Calculated properties

We ran vdW-DF-cx on K4Si23 (Pm-3n) and found that its enthalpy of formation is -0.1 eV atom⁻¹.
When Cs2SnI6 double perovskite is calculated with revPBE, the enthalpy of formation is -0.9 eV atom⁻¹.